Simulation summary

Crystal  System  Method  ZPE [eV]
gaseous MoCl5(NHMe)  name: pentachloro(methylamido)molybdenum  ωB97X-D3(BJ)  1.685
gaseous SiFI2⁻  singlet, anion of: fluorodiiodosilyl radical  ωB97X-D3(BJ)  0.111